formula & system & functional & remark & result \\
\hline
reaction SiHCl3* → SiHCl2* + Cl* on Si-terminated MnP-type RhSi(011) (axes b < a < c) precovered with 3.8 PF3 per nm² & 1.58 nm² surface supercell & harmonic transition-state theory on r2SCAN+rVV10//rev-vdW-DF2 & the same calculation in rev-vdW-DF2 missed its lab check on clean surfaces' barriers; may be too fast, as any rise to the separated fragments isn't counted & log10 of the forward rate constant in s⁻¹ at 200 °C -2.5; log10 of the forward rate constant in s⁻¹ at 300 °C 0.0; log10 of the forward rate constant in s⁻¹ at 400 °C 1.8; log₁₀ of the reaction probability per gas-surface collision at 300 °C, without blocking by the layer -12.4 \\
the reaction CH3C(CH3)NCCH2* → CH3CCH3* + CH2CN* on Al/Cu-terminated η2-CuAl(001) (axes b < c < a) & - & harmonic transition-state theory on r2SCAN+rVV10//rev-vdW-DF2 & the same calculation in rev-vdW-DF2 missed its lab check on barriers & log10 of the forward rate constant in s⁻¹ at 200 °C 2.8; log10 of the forward rate constant in s⁻¹ at 300 °C 4.5; log10 of the forward rate constant in s⁻¹ at 400 °C 5.8; log₁₀(k_−1/s⁻¹), reverse step, per site with θ = 1 for each reacting adsorbate, T = 300 °C 2.5 \\
reaction Ru(C6H6)(tmm)* → Ru(cyclo[CCHCHCHCHCH])(tmm)* + H* on Ru(0001) precovered with 7.5 NH per nm² & 1.59 nm² cell, tmm: trimethylenemethane & harmonic transition-state theory on RPBE//rev-vdW-DF2 & the layer has a lower arrangement that the search missed; the barrier may be too high, as the path starts above the reactants' lowest state; may be too fast, as any rise to the separated fragments isn't counted; the reactant is unbound in this method, so this means little & log10 of the forward rate constant in s⁻¹ at 200 °C 10.5; log10 of the forward rate constant in s⁻¹ at 300 °C 10.9; log10 of the forward rate constant in s⁻¹ at 400 °C 11.3 \\
reaction Cu(iPr-amd)* → Cu* + iPr-amd* on Al-terminated θ-CuAl2(001) precovered with 2.7 CH3CH(CH2)CH3 per nm² & 1.83 nm² cell, iPr-amd: N,N'-diisopropylacetamidinate & harmonic transition-state theory on rev-vdW-DF2 & this method missed its lab check on clean surfaces' barriers; the surface itself rearranges; the layer rearranges into a lower form than its reference; counts from the reactant's rearranged layer; the search may have missed a lower arrangement of the layer; may be too fast, as any rise to the separated fragments isn't counted & log10 of the forward rate constant in s⁻¹ at 200 °C 4.4; log10 of the forward rate constant in s⁻¹ at 300 °C 5.8; log10 of the forward rate constant in s⁻¹ at 400 °C 6.8 \\
loss of one H atom from adsorbed CH3CH2OH to the Mo(110) surface, leaving CH2CH2OH* and H*, at a CH2CHCHCH2 precoverage of 1.8 per nm² & 1.12 nm² surface supercell & harmonic transition-state theory on optB88-vdW//rev-vdW-DF2 & the same calculation in rev-vdW-DF2 missed its lab check on clean surfaces' barriers; the layer has a lower arrangement that the search missed & log10 of the forward rate constant in s⁻¹ at 200 °C 4.7; log10 of the forward rate constant in s⁻¹ at 300 °C 6.1; log10 of the forward rate constant in s⁻¹ at 400 °C 7.1; log₁₀(k_−1/s⁻¹), reverse step, per site with θ = 1 for each reacting adsorbate, T = 300 °C 2.2 \\
reaction Rh(cod)(Cp)* → Rh(Cp)* + cod* on Rh(211) precovered with 7.3 CO per nm² & 1.78 nm² cell, cod: 1,5-cyclooctadiene & harmonic transition-state theory on r2SCAN+rVV10//rev-vdW-DF2 & the same calculation in rev-vdW-DF2 missed its lab check on clean surfaces' barriers; an adsorbate's ring lies on the surface, and has nearly left its metal; the barrier may be far too high, as the path may not begin at the reactant's lowest pose; DFT didn't follow the whole path; the slab's lower magnetic state isn't used; may be too fast, as any rise to the separated fragments isn't counted & log10 of the forward rate constant in s⁻¹ at 200 °C 3.9; log10 of the forward rate constant in s⁻¹ at 300 °C 5.5; log10 of the forward rate constant in s⁻¹ at 400 °C 6.6 \\
CH3CHCH2* → CH2CHCH2* + H* on N/Ti-terminated TiN(100) & - & harmonic transition-state theory on rev-vdW-DF2 & this method missed its lab check on barriers & log10 of the forward rate constant in s⁻¹ at 200 °C 1.4; log10 of the forward rate constant in s⁻¹ at 300 °C 3.2; log10 of the forward rate constant in s⁻¹ at 400 °C 4.5; log₁₀(k_−1/s⁻¹), reverse step, per site with θ = 1 for each reacting adsorbate, T = 300 °C 6.6; log10 of the fraction of gas-phase collisions with the surface that lead to reaction at 300 °C -8.9 \\
CH2C* dissociation into CH2* and C* on the Al-terminated NiAl(100) surface & - & harmonic transition-state theory on RPBE//rev-vdW-DF2 & - & log10 of the forward rate constant in s⁻¹ at 200 °C -2.0; log10 of the forward rate constant in s⁻¹ at 300 °C 0.6; log10 of the forward rate constant in s⁻¹ at 400 °C 2.5; log₁₀(k_−1/s⁻¹), reverse step, per site with θ = 1 for each reacting adsorbate, T = 300 °C -7.0 \\
the reaction SiClF* → SiF* + Cl* on Mo/Si-terminated tetragonal MoSi2(110) & - & harmonic transition-state theory on r2SCAN+rVV10//rev-vdW-DF2 & the same calculation in rev-vdW-DF2 missed its lab check on barriers & log10 of the forward rate constant in s⁻¹ at 200 °C 10.8; log10 of the forward rate constant in s⁻¹ at 300 °C 11.2; log10 of the forward rate constant in s⁻¹ at 400 °C 11.5; log₁₀(k_−1/s⁻¹), reverse step, per site with θ = 1 for each reacting adsorbate, T = 300 °C 9.4 \\
the reaction Si3H8* → SiH3SiH2* + SiH3* on Si-terminated CoSi2(111) precovered with 6.3 CH2CHCH2 per nm² & 1.12 nm² cell & harmonic transition-state theory on RPBE//rev-vdW-DF2 & the surface itself rearranges; the search may have missed a lower arrangement of the layer; no saddle, and the path may rise further; the reactant is unbound in this method, so this means little & log10 of the forward rate constant in s⁻¹ at 200 °C -15.8; log10 of the forward rate constant in s⁻¹ at 300 °C -11.3; log10 of the forward rate constant in s⁻¹ at 400 °C -8.1 \\
the reaction AlCpCl2* → AlCpCl* + Cl* on Al/Ir-terminated IrAl(110) & - & harmonic transition-state theory on optB88-vdW//rev-vdW-DF2 & the same calculation in rev-vdW-DF2 missed its lab check on barriers; an adsorbate's ring lies on the surface, and has nearly left its metal; the saddle has no imaginary mode on a rigid slab & log10 of the forward rate constant in s⁻¹ at 200 °C 8.2; log10 of the forward rate constant in s⁻¹ at 300 °C 8.9; log10 of the forward rate constant in s⁻¹ at 400 °C 9.5; log₁₀(k_−1/s⁻¹), reverse step, per site with θ = 1 for each reacting adsorbate, T = 300 °C 9.0 \\
decomposition of adsorbed Al(CH3CH(CH2)CH3)F2 to surface-bound Al(CH3CH(CH2)CH3)F and one F adatom on the Al-terminated (10-11) surface of Ni2Al3 & - & harmonic transition-state theory on RPBE//rev-vdW-DF2 & - & log10 of the forward rate constant in s⁻¹ at 200 °C 6.2; log10 of the forward rate constant in s⁻¹ at 300 °C 7.5; log10 of the forward rate constant in s⁻¹ at 400 °C 8.3; log₁₀(k_−1/s⁻¹), reverse step, per site with θ = 1 for each reacting adsorbate, T = 300 °C 10.0; log10 of the fraction of gas-phase collisions with the surface that lead to reaction at 300 °C 0.0 \\
O loss from adsorbed HCOOH to give CHOH* and O* on Ir(211) after preadsorption of 1.6 C5H5 per nm² & 1.82 nm² surface supercell & harmonic transition-state theory on optB88-vdW//rev-vdW-DF2 & the same calculation in rev-vdW-DF2 missed its lab check on clean surfaces' barriers & log10 of the forward rate constant in s⁻¹ at 200 °C 6.3; log10 of the forward rate constant in s⁻¹ at 300 °C 7.4; log10 of the forward rate constant in s⁻¹ at 400 °C 8.1; log₁₀(k_−1/s⁻¹), reverse step, per site with θ = 1 for each reacting adsorbate, T = 300 °C 2.2 \\
scission of surface-bound Hf(NH3)F2 into surface-bound HfF2 and NH3 on the Hf/N termination of HfN(100) & - & harmonic transition-state theory on r2SCAN+rVV10//rev-vdW-DF2 & the same calculation in rev-vdW-DF2 missed its lab check on barriers & log10 of the forward rate constant in s⁻¹ at 200 °C 2.2; log10 of the forward rate constant in s⁻¹ at 300 °C 4.1; log10 of the forward rate constant in s⁻¹ at 400 °C 5.4; log₁₀(k_−1/s⁻¹), reverse step, per site with θ = 1 for each reacting adsorbate, T = 300 °C 5.3 \\
reaction SiF2CH3* → CH3* + SiF2* on Si/Ti-terminated C54-TiSi2(131) (axes a < b < c) & - & harmonic transition-state theory on RPBE//rev-vdW-DF2 & - & log10 of the forward rate constant in s⁻¹ at 200 °C 5.6; log10 of the forward rate constant in s⁻¹ at 300 °C 6.9; log10 of the forward rate constant in s⁻¹ at 400 °C 7.9; log₁₀(k_−1/s⁻¹), reverse step, per site with θ = 1 for each reacting adsorbate, T = 300 °C 9.3 \\
the reaction Ir(cyclo[CCHCHCHCH])* → Ir* + cyclo[CCHCHCHCH]* on Si-terminated IrSi(011) (axes b < a < c) precovered with 15.3 Si per nm² & 1.57 nm² cell & harmonic transition-state theory on r2SCAN+rVV10//rev-vdW-DF2 & the same calculation in rev-vdW-DF2 missed its lab check on clean surfaces' barriers; an adsorbed state may be short-lived; the saddle has no imaginary mode on a rigid slab; the layer is metastable & log10 of the forward rate constant in s⁻¹ at 200 °C -1.7; log10 of the forward rate constant in s⁻¹ at 300 °C 0.9; log10 of the forward rate constant in s⁻¹ at 400 °C 2.8 \\